DFT results

r2SCAN gives Al on Ge's site next to interstitial F in diamond-cubic Ge (Fd-3m) (in its lowest form at each charge) a relaxation volume in charge state 0 of 18.0 Å3, a formation energy sensitivity to equibiaxial tensile strain in the (001) plane for the defect with charge 0, ∂E_form/∂ε of -105 meV/%, a minimum ∂E_form/∂ε over orientations, uniaxial tension along [110] with lateral relaxation, charge state 0 of -79 meV/% and a dE_f/dε for uniaxial stress ∥ [110] (ε > 0 in tension, q = 0, max. over orientations) of -24 meV/%. HSE06 gives a C atom occupying an O lattice site neighboring a N atom occupying an O lattice site in quartz (silica) (P3221, #154) (charge-state-specific ground-state geometry) (remark: depends on the cell's size; not checked against measurements) a charge-state +1 relaxation volume, Fermi level pinned to the valence band edge of -32.4 Å3, an Ω_rel for q = +1 with E_F at the conduction-band minimum of -15.6 Å3, a change in formation energy per unit tensile biaxial strain in the (001) plane for charge state +1 with the Fermi level at the valence band maximum of 144 meV/%, a lowest slope of formation energy vs. tensile strain among defect orientations, uniaxial stress along [100], charge +1, Fermi level at the valence band maximum of -3 meV/% and an upper limit over orientations of the formation energy vs. tensile strain slope, uniaxial stress along [100], charge +1, Fermi energy at the valence band edge of 145 meV/%. HSE06 gives a Ga atom occupying a Zr lattice site neighboring a Ge atom occupying a Zr lattice site in monoclinic zirconia (charge-state-specific ground-state geometry) (remark: not checked against measurements) a charge-state -3 relaxation volume, Fermi level pinned to the valence band edge of 6.9 Å3, an Ω_rel for q = -3 with E_F at the conduction-band minimum of 8.6 Å3, a change in formation energy per unit tensile biaxial strain in the (001) plane for charge state -3 with the Fermi level at the valence band maximum of -133 meV/% and a linear coefficient of E_f(ε) for uniaxial stress in the [100] direction, ε > 0 in tension, charge state -3, ε_F at the VBM of -129 meV/%. r2SCAN gives Ca on Sc's site next to a vacancy of Sc in cubic Sc2O3 (Ia-3) (in the lowest form on its migration path) (remark: the pair may not be bound; a rival form or path lies close; not checked against measurements) a charge-state -4 relaxation volume, Fermi level pinned to the valence band edge of 19.7 Å3 and an Ω_rel for q = -4 with E_F at the conduction-band minimum of 14.4 Å3.